{"compound": "amorphous InGaZnO4 (cooled at 270 K/ps)", "system": "In atom (bonded to 4 O and 1 H; to 6 O without the defect; 1.92 Å from the defect) at an O vacancy holding one H (charge -1; as H on metal; the missing O was bonded to 1 In, 1 Ga and 2 Zn; nearest metals Zn at 1.7 Å, Zn at 1.8 Å, Ga at 1.8 Å, In at 2.6 Å and Zn at 3.3 Å)", "method": "r²SCAN", "remark": "such values missed their lab check, which had only other elements; a learned potential made the glass; it may ionize in a larger cell; metals trap two of the electrons, and in HSE06 such forms are almost never as stable as charge +1", "indium-115 quadrupolar coupling C_Q [MHz]": 213, "asymmetry ηQ of the quadrupole coupling tensor": 0.08}